Within HSEsol, Cd2Hg4S5Se (space group Cm, No. 8) (remark: doubtful: it includes the strain energy of another functional's geometry) is found to have an energy of mixing from CdHg2S3 and CdHg2Se3 in the Cmc21 structure of 3.923 meV/atom.